DFT results

[HISS] (001)-oriented Nb6Mo5Mn surface in Immm, No. 71, 20.2 Å slab: average DOS within approximately ±0.2 eV of the Fermi level = 0.601 states/eV per atom
[r2SCAN] (100)-oriented LaPt2Zn2 surface in I4/mmm, No. 139, 4.0 Å slab (remark: doubtful): average DOS within approximately ±0.2 eV of the Fermi level = 0.368 states/eV per atom
[r2SCAN] (110)-oriented Sc8RuCu2 surface in C2/m, No. 12, 4.5 Å slab: average DOS within approximately ±0.2 eV of the Fermi level = 1.207 states/eV per atom
[LDA] VSCl in C2/m, No. 12, two-dimensional (2D) nanosheet, layer count 1: average DOS within approximately ±0.2 eV of the Fermi level = 0.779 states/eV per atom, electron spin polarization in an energy window around EF = -2.53 %, largest on-site spin moment = 0.093 μ_B
[PBEsol] Zr2Co2Cu in P4/mbm, No. 127: average DOS within approximately ±0.2 eV of the Fermi level = 1.019 states/eV per atom
[HSE06] (100)-oriented Pt2AuZn6 surface in C2/m, No. 12, 8.1 Å slab: average DOS within approximately ±0.2 eV of the Fermi level = 0.295 states/eV per atom
[HSE06] Zr3Fe2Au, (101)-cut slab, approximately 9 Å thick, indexed in the unit cell of the ordered structure: average DOS within approximately ±0.2 eV of the Fermi level = 0.639 states/eV per atom
[BEEF-vdW] V2Mo, (110) film, about 11 Å thick, with Ge for the outermost V: average DOS within approximately ±0.2 eV of the Fermi level = 0.770 states/eV per atom
[PBEsol+SOC] (001)-oriented FePt2 surface in I4/mmm, No. 139, 11.3 Å slab: average DOS within approximately ±0.2 eV of the Fermi level = 0.862 states/eV per atom, largest on-site spin moment = 2.926 μ_B, maximum absolute site-resolved orbital moment m_orb = 0.064 μ_B
[LDA (VWN)] FeCo4, (0001) film, about 8 Å thick ({111} on the underlying cubic axes), with Ni for the outermost Co: average DOS within approximately ±0.2 eV of the Fermi level = 1.252 states/eV per atom, electron spin polarization in an energy window around EF = -55.67 %, largest on-site spin moment = 2.396 μ_B
[HSEsol] (100)-oriented ScGeTe surface in P4/nmm, No. 129, 17.2 Å slab: average DOS within approximately ±0.2 eV of the Fermi level = 0.363 states/eV per atom
[PBEsol] (101)-oriented ThCr2Si2-type BaRh2As2 surface, 3.8 Å slab: average DOS within approximately ±0.2 eV of the Fermi level = 1.138 states/eV per atom